First-principles data

Task: estimate the r2SCAN+rVV10 result for a top Al atom (originally bonded to 3 F and 3 O) carrying 2 C2H5 (the surface has 2 F fewer) on fluorine-passivated α-Al2O3(0001) with 10.2 fluorine atoms per nm² (after surface restructuring, in a cell of 1.37 nm²) (remark: a state may be metastable; the surface has many rebuilt forms, and lower ones may exist).
Answer: outward atomic displacement of Al 0.81 angstrom